Q: What does HSE06 with spin-orbit coupling where it matters, at 300 K give for BaTe3 (P-421m)?
A: The density-of-states mass of the electrons in HSE06 is 0.95 mₑ.

Q: What does HSE06 with spin-orbit coupling where it matters, at 300 K give for tetragonal In2GeSe (No. 122)?
A: The density-of-states mass of the electrons in HSE06 is 0.03 mₑ.

Task: estimate the HSE06 with spin-orbit coupling where it matters, at 300 K result for tetragonal In2SbP (No. 122).
Answer: density-of-states mass of the electrons in HSE06 0.05 mₑ